[PET-MAD, on structures that it relaxed and DFT didn't] YNiGa (Pnma), (101) surface (remark: on (101), C next to Ga, Ni and Y, O to Ni and Y): activation energy for CO* dissociation (ML potential energies and geometries) = 1.19 eV, transition-state energy E_TS for dissociative adsorption of CO (ML force field for both relaxation and energies) = -1.04 eV, E_ads(dissociated CO, adjacent fragments, MLIP//MLIP) = -2.63 eV